First-principles data

[r2SCAN] IGZO (space group P2/m, no. 10), nearest-neighbor Si_{Ga}–V_{Ga} pair, host with row-type Ga–Zn order, defect in charge state q = -2: Zn Bader charge averaged over 2 atoms located 4.3 Å from the center of the defect = 1.33 e, Bader charge of one Ga atom 4.9 Å from the defect center = 1.93 e
[r2SCAN] zinc oxide, nearest-neighbor Al_{Zn}–V_{Zn} pair, charge state -1: Bader charge of one Zn atom 4.8 Å from the defect center = 1.27 e